Simulation summary

With ωB97M-V//ωB97X-D3(BJ), we obtain for gaseous FeOCl (name: chlorooxoiron) (remark: not checked against measurements; a ground state's spin is unsure) a VEA of 2.68 eV and an adiabatic electron affinity (AEA) of 2.75 eV. Calculations on gaseous MnBr(CO)3 (name: bromotricarbonylmanganese) with ωB97M-V//ωB97X-D3(BJ) (remark: not checked against measurements) yield a VEA of 1.67 eV, an adiabatic electron affinity (AEA) of 1.95 eV and a vertical electron detachment energy of the anion of 2.27 eV. Calculations on gaseous CrO2(OH)2 (name: dihydroxodioxochromium) with CCSD(T)//ωB97X-D3(BJ) (remark: not checked against measurements; a large triples correction) yield a VEA of 1.56 eV, an adiabatic electron affinity (AEA) of 2.48 eV and a vertical electron detachment energy of the anion of 3.21 eV. With B2GP-PLYP-D3(BJ)//ωB97X-D3(BJ), we obtain for gaseous TaO (name: tantalum monoxide) (remark: not checked against measurements; includes a large, rough spin-orbit shift; spin-contaminated) a VEA of 0.60 eV, an adiabatic electron affinity (AEA) of 0.66 eV and a vertical electron detachment energy of the anion of 0.70 eV.